{"compound": "Cmcm ScSi(010) on Pmn21 Cu3AsS4(010)", "method": "r2SCAN+rVV10", "remark": "this method failed a lab check: work of separation", "ideal work of separation [J m-2]": 2.28}
{"compound": "Au(111)/BaO(110) interface", "method": "r2SCAN+rVV10", "remark": "this method failed a lab check: a work of adhesion's change between two substrates", "ideal work of separation [J m-2]": 0.97, "Wad (capped at 2γ_metal) [J m-2]": 0.97, "Young contact angle θY [deg]": 102}
{"compound": "Mg incorporated on Al or Ga sites at the Al0.25Ga0.75N/GaN(0001) heterojunction interface", "system": "2D concentration of 2.85×10¹⁴ atoms per cm²", "method": "r2SCAN", "energy for Ga-site substitution in the GaN interior with respect to the main interfacial site [eV]": 0.00, "energy to move the impurity from the main interface site to the Ga site in the fifth GaN atomic layer [eV]": 0.00, "E(Ga site, GaN atomic layer 3) − E(main interface site) [eV]": 0.00, "impurity energy on the Ga sublattice in the first atomic plane of GaN, referenced to the principal interfacial site [eV]": 0.00, "E(Ga site, 2nd Al0.25Ga0.75N atomic layer) − E(main interface site) [eV]": 0.03, "energy for Al-site substitution in the Al0.25Ga0.75N interior with respect to the main interfacial site [eV]": 0.09}
{"compound": "RhTe2–1L BiOCl interface", "method": "r2SCAN+rVV10", "Wad (unrelaxed) [J m-2]": 0.231, "monolayer–substrate separation [Å]": 3.346, "WF of the contact [eV]": 5.174, "vacuum level shift on adding the 2D layer [eV]": -0.076}